Formula & System & Method & Remark & BE(Zr 3d5/2) relative to E$_{vac}$ of the surface prior to adsorption (single-line experimental calibration) [eV] \\
\hline
ZrO$_{2}$($\bar{1}$11) (monoclinic, hydroxylated, bridging OH at 4.5 nm⁻²) & surface Zr atom (bonded to 6 O, and to N of the adsorbate; 1.1 Å below the adsorbate-free surface's top heavy atom) beside intact adsorbed Zr(NMe2)4, adsorbed at an areal density of 0.75/nm² & r2SCAN ΔSCF on r2SCAN+rVV10 geometries & its lab check passed, but had no case like this; its calibration, in a metal, may not carry over; a bond of the surface opens; less sure for a transition metal in a compound & 186.34 \\